We ran r²SCAN+D3(BJ) on a sheet of Hf2S3Se (Pm) (2 layers) (remark: doubtful) and found that its effective mass of electrons is 0.45 m₀.
We ran PBEsol on Pb4Mg4Te3SSe4 (P1) (remark: doubtful) and found that its effective mass of electrons is 0.24 m₀.
We ran r²SCAN+rVV10 on α-V2O5 (Pmmn) (remark: doubtful: it relaxed to a cell whose proportions differ from the given one's by over 8%) and found that its effective mass of electrons is 2.68 m₀.
We ran r2SCAN on tetragonal Ru2Si3 (P-4c2) and found that its effective mass of electrons is 1.37 m₀. In the lab, Ru2Si3 (orthorhombic, Pbcn) shows an electron mass of 3.9 m_e (derived from temperature dependence of transport, Hall mobility and Seebeck).
When GaIn3Se2S2 (Pm) is calculated with r²SCAN+D3(BJ), the effective mass of electrons is 0.17 m₀.
When Pb2GeBr6 (P-31m) is calculated with LDA, the effective mass of electrons is 0.33 m₀.
We ran LDA on Ag2CuSc3Se6 (P-31m) (remark: doubtful: the gap is so narrow that the bands may be inverted) and found that its effective mass of electrons is 0.34 m₀.
We ran r2SCAN on SiGeC2 (Cm) and found that its effective mass of electrons is 0.46 m₀.
We ran r²SCAN+rVV10 on a 2D sheet of As2OS2 (P1) (1 monolayer) and found that its effective mass of electrons is 0.70 m₀.
When ZnBeTeS (Cm) is calculated with LDA, the effective mass of electrons is 0.39 m₀.
When Nb2Sr3O8 (R-3m) is calculated with LDA, the effective mass of electrons is 0.43 m₀.
We ran mTASK on Zn3Al3AsP2S3 (Cm) (remark: doubtful) and found that its effective mass of electrons is 0.36 m₀.
We ran LDA on USrO4 (R-3m) (remark: doubtful) and found that its effective mass of electrons is 4.64 m₀.
We ran PBEsol on Fr5Br2I3 (C2/m) and found that its effective mass of electrons is 0.31 m₀.
When NaLiBeGeSe4 (I-4) is calculated with HSE03, the effective mass of electrons is 0.68 m₀.
We ran r²SCAN+SOC on CsAlH2 (Cmcm) and found that its effective mass of electrons is 0.30 m₀.
We ran r²SCAN+D3(BJ) on Pt4SeS7 (Pm) (remark: doubtful) and found that its effective mass of electrons is 0.49 m₀.
We ran WC on BiSrCs (P4/nmm) and found that its effective mass of electrons is 0.16 m₀.
When LiFeCl4 (I-4) is calculated with SCAN+rVV10, the effective mass of electrons is 6.35 m₀.
When BiCa2SbO7 (Imma) is calculated with r2SCAN, the effective mass of electrons is 0.33 m₀.
We ran r2SCAN on PtRbO6I (P312) (remark: doubtful) and found that its effective mass of electrons is 1.92 m₀.
When a 2D sheet of Mg2BrI3 (Pm) (2 monolayers) is calculated with LDA (remark: doubtful), the effective mass of electrons is 0.31 m₀.
When a 2D sheet of MoW4S6Te4 (Cm) (2 monolayers) is calculated with r²SCAN+D3(BJ)-ATM, the effective mass of electrons is 0.61 m₀.
When PbGe2Br6 (C2/m) is calculated with rVV10, the effective mass of electrons is 0.38 m₀.